Simulation summary

crystal  space group  case  functional  result
CdV2O6  Fm-3m, no. 225  -  PET-MAD-S 1.6+D3(BJ) (machine-learned potential)  bulk modulus K 222 GPa
HfGeO4  P-42_1m, no. 113  under biaxial strain of +1.2% in the (001) plane  DFT (PBEsol)  directional harmonic mean hole mass ⟨1/m_h*⟩⁻¹ 1.915 mₑ; E_strained − E_unstrained 3.208 meV atom⁻¹; half-trace of the in-plane stress tensor (compression negative) 4.203 GPa